Computed values

LDA run on wurtzite BP (P63mc), (10-10) surface, 5.5 Å film finished: IP = 5.66 eV